We ran r²SCAN on Ba2Pt4AgGe3 [P-4m2] and found that its volume is 21 Å³/atom.
We ran r²SCAN on CuAl2Se4 [I-42m] and found that its Bader partial charge averaged over Cu sites is 0.50 e, its Bader partial charge averaged over Al sites is 2.21 e and its Bader partial charge averaged over Se sites is -1.23 e.
When Rb2Rh(NO3)5·H2O [P-1] is calculated with r²SCAN, the ∂Eg/∂p is 33.4 meV/GPa, the theoretical band-gap deformation potential dE_g/d ln V is -0.49 eV, the theoretical hydrostatic deformation potential of the lowest direct gap (dE/d ln V) is -0.29 eV and the B is 14.7 GPa.
When La2PdPt4Zn3 [P-4m2] is calculated with r²SCAN, the shortest Pt–Zn bond length is 2.48 angstrom, the shortest Pd–Pt bond length is 2.70 angstrom and the shortest La–Pt bond length is 3.10 angstrom.
When Zr6IrCu5 [Cmmm] is calculated with r²SCAN, the plasma frequency is 3.37 eV, the root-mean-square Fermi velocity is 3.00 ×10⁵ m/s, the product of resistivity and mean free path is 14.2 ×10⁻¹⁶ Ω m², the minimum unscreened plasma frequency is 3.36 eV, the max. plasma freq. is 3.40 eV and the resistivity × MFP along the best axis is 14.2 ×10⁻¹⁶ Ω m².
We ran r²SCAN on Y3Zn8In [R3m] and found that its wavelength of the reflectance dip is 400 nm and its dip reflectivity R_dip is 49 %.
When Ru2Al3 [I4/mmm] is calculated with r²SCAN, the reflectivity at 450 nm is 39 %, the reflectivity at 550 nm is 41 %, the reflectivity at 633 nm is 41 % and the reflectivity at 650 nm is 40 %.
When C18H14N4O2 [P-1] is calculated with r2SCAN+rVV10, the effective mass of holes at an angle of 28° to [10−1] is 6.3 m_0, the effective mass of holes at an angle of 6° to [111] is 15 m_0 and the effective mass of holes at an angle of 17° to [01−1] is 19 m_0.